## clean Si(001)-2×1, reaction AsH2C(CH3)3(g) → AsHC(CH3)3* + H* (dissociative adsorption) at neighbouring atoms of two dimers in one row (bare Ge and bare Ge), 2.36 nm² cell
r2SCAN+rVV10 results
zero-point vibrational energy (ZPVE) correction to the barrier height, measured from the adsorbed state: -0.11 eV
zero-point correction to E_TS, with the separated reactants as the zero of energy: -0.08 eV
zero-point energy correction to the adsorption energy before reaction: 0.03 eV

## reaction 3 Ni(iPr-dad)2(g) + 1/2 [AlCl3]2(g) → Ni3Al(s) + 6 CH3CCH(g) + 9 C2H2(g) + 12 HCN(g) + 39/2 H2(g) + 3 HCl(g), iPr-dad: 1,4-diisopropyl-1,4-diazabutadiene
ωB97M-V with measured sublimation enthalpies and rev-vdW-DF2's formation energy of the solid results
remark: this method missed its lab check
ΔH_rxn(298 K): 52.85 eV

## SiON wet-etch step in which HF and H3O⁺ jointly cleave the Si-O bond of the model cluster Si(NHSiH3)2(OH)-OSiH3 in water, 3 extra explicit H2O, [preassociated etchant] = 1 M, associative mechanism
ωB97M-V/SMD//B3LYP-D4 results
remark: this method missed its lab check
ΔE_elec of the reactant complex vs. separated reactants: -53.2 kJ mol⁻¹
electronic energy of the first transition structure (Si–F formation accompanied by H transfer) measured from the reactants at infinite separation: -47.2 kJ mol⁻¹
electronic energy ΔE of the first intermediate (an adduct) with the separated reactants as zero: -98.6 kJ mol⁻¹
electronic energy ΔE of the second TS (transfer of H) measured from the separated reactants: -76.8 kJ mol⁻¹
ΔE_elec of INT2 (adduct) vs. separated reactants: -116.9 kJ mol⁻¹
electronic energy of TS3 (Si–O bond formation) relative to separated reactants: -90.8 kJ mol⁻¹

## freestanding (11-20)-oriented α-Ga2O3 (corundum structure, R-3c) film 5 cation layers thick, pristine surface, indexed using lattice parameters 5.0, 5.0 and 13.4 Å
r2SCAN+rVV10 results
remark: not checked against measurements; the k-mesh can miss a band edge
E_ea relative to the bulk conduction-band edge (mean of both sides): 4.89 eV

## O vacancy with added N near the amorphous Al2O3/amorphous InGaZnO4 interface, distance from interface 1 into the amorphous Al2O3: 5.1 Å
r²SCAN results
remark: one site in one model; a nearby site is lower; a lower state of another sort isn't counted; a lower structure may be missing; not checked against measurements
N binding energy with E_F at the valence band edge of a-InGaZnO4 (free-atom reference, positive = bound): 1.68 eV
N binding energy with E_F at midgap of a-InGaZnO4 (free-atom reference, positive = bound): 2.65 eV
binding energy of N relative to a free N atom (positive if bound), Fermi level at the CBM of amorphous InGaZnO4: 4.34 eV

## bixbyite In2O3 [#206], Mg_{In}, charge +1, spin 1, on the In site with 6 O at a mean 2.19 Å, about C1 symmetry, nucleus: O with 1 Mg at 2.06 Å and 2 In at 2.26 to 2.28 Å, 3.08 Å from the atom with the most spin
r2SCAN on HSE06 geometries results
remark: a lower, rearranged state exists
e²qQ/h for ¹⁷O: -9.80 MHz
atomic spin population (Voronoi partitioning): 0.608 electrons

## scission of surface-bound Ru(PF3)5 into surface-bound Ru(PF3)4 and PF3 on Ru(0001)
harmonic transition-state theory on RPBE//rev-vdW-DF2 results
remark: the saddle is mainly another motion than the bond's breaking; the reactant is unbound in this method, so this means little
log10(k_f/s⁻¹) at 200 °C: -6.1
log10(k_f/s⁻¹) at 300 °C: -3.1
log10(k_f/s⁻¹) at 400 °C: -1.0

## SiO2(101) surface (α-cristobalite) bearing 4.9 OH/nm² as single silanols, reaction O-BCl2* + NH3 → O-BCl(NH2)* + HCl (co-reactant's ligand exchange; following O-H* + BCl3 → O-BCl2* + HCl; the grafted B is bonded to one O of the surface), 1.63 nm² surface cell
transition-state theory on rev-vdW-DF2//r2SCAN+rVV10 results
remark: r2SCAN+rVV10 missed its lab check on barriers; the products lie above the transition state
lg(r/s⁻¹) per free surface site, gas → TS, 1 Torr, 400 °C: 4.8
log10 of the rate constant in s⁻¹ from the adsorbed state at 100 °C: 1.2
log10 of the rate constant in s⁻¹ from the adsorbed state at 200 °C: 3.8
log10 of the rate constant in s⁻¹ from the adsorbed state at 300 °C: 5.5
log10 of the rate constant in s⁻¹ from the adsorbed state at 400 °C: 6.7

## step in which adsorbed Ir(CH2CHCH2) and adsorbed O react to give adsorbed Ir(CH2CHCH) and adsorbed OH on Ir(111)
optB88-vdW//rev-vdW-DF2 results
remark: this method puts whole depositions too far uphill
reaction energy relative to isolated adsorbed species, without coadsorbate interactions: 0.58 eV

## the Σ31 (651)[-111] symmetric tilt grain boundary in bcc W
RPBE results
remark: not checked against measurements
ideal work of separation: 4.41 J m-2

## bare (-111)-oriented monoclinic HfO2 surface, one impact of a neutral 25 eV Ar atom, incident along the normal, aimed at a point 0.1 Å from the highest Hf atom, on a line that passes 1.69 Å from O at the top and 0.10 Å from Hf 0.9 Å below the top, slab at 0 K, depths below the host's highest atom, negative above it
r2SCAN molecular dynamics results
remark: one trajectory, not a mean
slab kinetic energy at 1.2 fs: 0.00 eV
slab kinetic energy at 7.1 fs: 0.00 eV
slab kinetic energy at 13 fs: 0.00 eV
slab kinetic energy at 19 fs: 0.03 eV
slab kinetic energy at 25.2 fs: 0.40 eV
slab kinetic energy at 31.1 fs: 4.18 eV

## gas-phase reaction ZrCp(NMe2)3 → ZrCpH(NMe2)2 + MeN=CH2
PBE0-D3(BJ) results
remark: not checked against measurements
single-step enthalpy barrier at 298 K: 193.6 kJ mol⁻¹
activation entropy ΔS‡ at T = 298 K and p = 1 bar for a single step: -16 J/(mol K)

## 4H-CSi [#186], Ni_{i}, 4H polytype, charge +2, spin 1, about C3v symmetry, nucleus: Si with 4 C at 1.87 to 1.93 Å, 3.78 Å from the atom with the most spin, mean of 3 alike
DD-PBE0 on HSE06 geometries results
atomic spin population (Voronoi partitioning): 0.012 electrons

## ordered Hf0.5Zr0.5O2 [#4], N_{i}, atomically ordered alloy
r2SCAN with HSE06 band edges results
remark: a lower state may be missing; the host's gap may be too narrow
transition level (1-/3-) above E_v: 3.25 eV
transition level (1-/3-) below E_c: 2.45 eV

## polar orthorhombic HfO2 (space group 29) with a cation-site Sn fraction of 25%, mechanically free, single Hf24Sn8O64 SQS, monodomain, long axis as 1, polarization as 3, sign of P taken from the fluorite reference
LDA results
remark: not checked against measurements
elastic stiffness C44: 93 GPa
elastic stiffness C55: 79 GPa
elastic stiffness C66: 129 GPa

## gaseous PHBr⁺, singlet, cation of: bromohydridophosphorus
ωB97X-D3(BJ) results
r(P-H): 1.424 Å
r(P-Br): 2.073 Å
Br–P–H valence angle: 97 deg